First-principles data

Compound; Space group; Case; Method; Remark; Energy of formation [eV]
In6GaSb7; P1; neutral Sb-on-In antisite (site 6 of 6), 28-atom cell, from the pure elements; r2SCAN+rVV10; doubtful: it includes the strain energy of another functional's geometry; 1.68
GeIn2STe2; No. 156; Te_S⁰ defect, 24-atom cell, from the pure elements; LDA; doubtful: it includes the strain energy of another functional's geometry; 0.18
Cu7BiO12; Im-3; neutral Cu vacancy (4-fold site), 40-atom cell, from the pure elements; rVV10; doubtful: it includes the strain energy of another functional's geometry; 4.43
Br4I2K2Te; No. 12; V_K⁰ defect, 36-atom cell, from the pure elements; PBEsol; -; 4.10
Al5PSb4; No. 82; V_P⁰ defect, 40-atom cell, from the pure elements; vdW-DF-cx; doubtful: it includes the strain energy of another functional's geometry; 3.68
C2Hf3N3Zr2; No. 107; V_C⁰ defect (next to 5 Hf and 1 Zr), 50-atom cell, from the pure elements; HSE06; doubtful: it includes the strain energy of another functional's geometry; 1.79
YTaCo4B4; P4/mmm; neutral Co vacancy, 40-atom cell, from the pure elements; OFR2; doubtful: it includes the strain energy of another functional's geometry; 2.87
HfPdSi; Pnma; neutral H interstitial, 24-atom cell, from the pure elements; PBEsol; -; 0.14